First-principles data

## TcSrO<sub>3</sub> [C2/m]
MACE-MPA-0 (machine-learned potential) results
volume: 15.8 Å³ per atom

## IrMgP [Pnma], Zn on the Mg site (Zn<sub>Mg</sub>), 1 in 8
vdW-DF-cx results
remark: doubtful: it includes the strain energy of another functional's geometry
substitution energy: 1.30 eV

## Ru<sub>2</sub>BaO<sub>6</sub> [P-31m], Cl on the O site (Cl<sub>O</sub>), 16.7% Cl
TPSS results
remark: doubtful: the average over energy may be far from the value at the Fermi level itself, and can even change the other way
density of states within about 0.4 eV of the Fermi energy: 0.558 states/eV per atom

## ScGe<sub>2</sub> [Cmcm], Ga on the Ge site (Ga<sub>Ge</sub>) (next to 2 Ge and 6 Sc), 1 in 36
AM05 results
remark: doubtful: it includes the strain energy of another functional's geometry
substitution energy: 0.43 eV

## Ba2MgSi2O7 [P-421m]
LMBJ results
remark: doubtful
hole effective mass (harmonic mean over directions): 6.071 m_e

## Pt<sub>5</sub>MgAs [P4/mmm], Si on the As site (Si<sub>As</sub>), 1 in 4
PBEsol results
density of states within about 0.4 eV of the Fermi energy: 0.489 states/eV per atom

## PtRh<sub>2</sub>V (100) [Ama2], 4.3 Å film
PET-OMat-S (machine-learned potential) results
surface energy: 1.91 J m⁻²

## ZnMg<sub>7</sub>O<sub>8</sub> [P4/mmm], neutral vacancy on the Mg sublattice (V<sub>Mg</sub>) (site 4 of 4), 32-atom cell, from the pure elements
r2SCAN results
E<sub>f</sub>: 8.25 eV

## ZnMoNb<sub>2</sub> (110) [P4/mmm], 11.5 Å film
PBEsol results
density of states within about 0.2 eV of the Fermi energy: 0.770 states/eV per atom

## SnPb<sub>4</sub>S<sub>4</sub>Se [Cm]
HSE06 results
theoretical E<sub>g</sub> (direct): 0.649 eV

## RhTaZr<sub>2</sub> [P4/mmm]
PET-OMAD-S (machine-learned potential) results
lowest ω<sub>opt</sub>(Γ) (< 0 if imaginary): 110.9 cm^-1

## Y2PtSi [Amm2], (010) surface, 5.9 Å film
r2SCAN results
average nearest-neighbor distance: 2.703 angstrom
vertical distance between the film's topmost and bottommost nuclei: 4.285 angstrom
shortest nearest-neighbor distance: 2.401 angstrom